CdZn5S4Te2 [P3m1] was studied in DD-RSH-CAM+SOC, where its calculated max. energy gap near EF equals 1.219 eV and its calculated occupied-unoccupied gap equals 1.219 eV.